Calculated properties

cubic MoV4Ti (No. 216) by PET-OMAD-S (machine-learned potential) => E_form -0.01 eV atom⁻¹
hexagonal IrMn3 (No. 194), under biaxial strain of +0.8% in the (11-20) plane by PET-OMAD-S (machine-learned potential) => strain energy per atom 2.405 meV atom⁻¹, direction-averaged in-plane stress σ_ip (positive for tension) 4.173 GPa